{"formula": "DyTaO4", "sg": "P2/c", "xc": "GGA-PBEsol", "remark": "not the ground state", "largest on-site spin moment [μ_B]": 4.843}
{"formula": "Hf2Zr3Ti2N7 (hafnium zirconium titanium nitride)", "sg": "C2/m", "case": "uniaxial strain ε = -3% along [001]", "xc": "SevenNet-0 (machine-learned potential)", "V/N [A^3/atom]": 11.2}
{"formula": "Zn5SSe3Te", "sg": "Imm2", "case": "under biaxial strain of -1.5% in the (001) plane", "xc": "GGA-PBEsol", "electron effective mass m* [m_0]": 0.10}
{"formula": "Pb2SnGe (lead tin germanide)", "sg": "P-4m2", "xc": "r²SCAN", "mass density [g/cm3]": 7.134, "average distance from each atom to its closest neighbor [Å]": 2.810, "lattice parameter along the a axis [Å]": 4.632, "c-axis lattice parameter [Å]": 6.570, "average of the 4 shortest interatomic distances from the Pb site [Å]": 2.841}
{"formula": "LuBiAl2O6 (lutetium bismuth aluminum oxide)", "sg": "P4/mmm", "xc": "DFT-LDA", "remark": "doubtful", "harmonic average of the effective mass of holes over crystal directions [m_0]": 1.020}
{"formula": "TiSn3O8", "sg": "P2", "xc": "GGA-PBE", "V/N [A^3/atom]": 12.1}
{"formula": "TeBr2", "sg": "P42/mnm", "case": "at 1 GPa", "xc": "DFT-LDA", "harmonic average of the effective mass of holes over crystal directions [m_0]": 0.437}
{"formula": "Zr2HfCN2", "sg": "Imm2", "case": "sheared by +5.4% between the [001] and [100] axes", "xc": "GGA-PBE", "N(E) within ~0.2 eV of EF [states/eV per atom]": 0.277, "strain energy per atom [meV atom⁻¹]": 22.70, "τ_shear [GPa]": 11.00}
{"formula": "LaBiGa2O6 (lanthanum bismuth gallium oxide)", "sg": "P4/mmm", "xc": "SevenNet-0 (machine-learned potential)", "bulk modulus B [GPa]": 174}
{"formula": "WPdS2Se2", "sg": "P2/m", "xc": "rev-vdW-DF2", "N(E) within ~0.2 eV of EF [states/eV per atom]": 0.581}
{"formula": "Ti3AlB2 (titanium aluminum boride)", "sg": "P63/mmc", "xc": "GGA-PBE", "E_form [eV per atom]": -0.35}
{"formula": "CaCN2", "sg": "R-3m", "xc": "GGA-PBE", "calculated band gap [eV]": 3.59}